{"formula": "β-Ga2O3", "case": "Ni-for-Ga substitution, charge -1, spin 1, on the Ga site with 6 O at a mean 2.00 Å, about Cs symmetry, nucleus: Ga with 4 O at 1.80 to 1.88 Å, 3.35 Å from the atom with the most spin, mean of 2 alike", "xc": "DD-PBE0 on HSE06 geometries", "CQ(⁶⁹Ga) [MHz]": 19.3, "Voronoi atomic spin population ρ [electrons]": 0.003}
{"formula": "InGaZnO4", "sg": "P2/m", "case": "Ga self-interstitial, Ga and Zn ordered in rows, charge +2, spin 1/2, about Cs symmetry, nucleus: Ga with 5 O at 1.86 to 2.03 Å, 4.85 Å from the atom with the most spin", "xc": "DD-PBE0 on HSE06 geometries", "remark": "this charge is never the stable one", "CQ(⁶⁹Ga) [MHz]": -20.1, "Voronoi atomic spin population ρ [electrons]": 0.004}
{"formula": "wurtzite GaN", "sg": "P63mc", "case": "Al on Ga's site next to interstitial N, charge +1, spin 1, about Cs symmetry, nucleus: Ga with 4 N at 1.92 to 1.95 Å, 4.56 Å from the atom with the most spin, mean of 2 alike", "xc": "DD-PBE0 on HSE06 geometries", "CQ(⁶⁹Ga) [MHz]": -7.15, "Voronoi atomic spin population ρ [electrons]": 0.003}